Calculated properties

When monoclinic HfO₂ (P21/c) (clamped to the polar phase's (001) plane at +3% biaxial strain, in its own lowest orientation) is calculated with r2SCAN+rVV10 (remark: not checked against measurements), the energy difference from the polar Pca2_1 film, E − E_film(Pca2_1) is -113.6 meV per formula unit.